DFT results

According to DFT (PBEsol), InGa<sub>5</sub>Bi<sub>6</sub> in P3m1 (ε<sub>biax</sub> = -1% in the (0001) plane) has a lowest optical phonon at the zone centre (negative if imaginary) of 17.71 cm⁻¹.